Task: estimate the TM result for Mo3WIr2Cu2 (C222, orthorhombic).
Answer: average DOS within approximately ±0.4 eV of the Fermi level 0.946 states/eV per atom

Task: estimate the DFT (LDA) result for Sn4Pb2SiC (I-4, tetragonal).
Answer: average DOS within approximately ±0.4 eV of the Fermi level 0.218 states/eV per atom, Voigt–Reuss–Hill shear modulus 33.78 GPa, Hill-averaged Young's modulus 85.18 GPa, maximum phonon frequency at Γ (simulation cell) 522.8 1/cm, energy of mixing ΔE_mix (reference states: Sn2PbSi and Sn2PbC, both in space group I-42d) 1.474 meV/atom and νH 0.261

Q: What does MS0 give for BaSrCuO2Se (I4/mmm)?
A: The average DOS within approximately ±0.4 eV of the Fermi level is 0.270 states/eV per atom.

Q: What does r2SCAN+D3(BJ)+SOC give for TaNb2Cu6In3 (Cmmm, orthorhombic)?
A: The average DOS within approximately ±0.4 eV of the Fermi level is 0.450 states/eV per atom.